Computed values

Compound	Space group	System	Theory	Result
La2Ag2O5	C2/m	-4.5% biaxial strain in the (100) plane	r2SCAN	lowest optical phonon at the zone centre (negative if imaginary) 63.43 cm⁻¹
Rh2Y2Mg	Immm	-	HSE06	volume 20.7 Å³/atom